First-principles data

compound; symmetry; functional; ΔHf [eV/atom]
AsGa8P7; #42; r2SCAN meta-GGA; -0.5